crystal, symmetry, method, ionisation energy of a hydrogen-like donor [meV], effective Bohr radius of a hydrogenic donor [angstrom], ε_static (point-charge screening)
GaO(OH), R3m, r²SCAN, 81.53, 10.4, 8.5